Computed values

At the r2SCAN on HSE06 geometries level, the point defect Ag_Si in alpha-quartz O2Si (P3_221) (charge 0, spin 1/2, about C2 symmetry, nucleus: Ag with 4 O at 1.89 to 2.05 Å, part of the defect, 2.05 Å from the atom with the most spin) (remark: transition-metal guests' couplings missed their lab check; HSE06, which gave the structure, may spread the hole too far; the orbital term is left out, and may be large) shows an axial ¹⁰⁷Ag hyperfine coupling b (A∥ = a + 2b) of 20.1 MHz.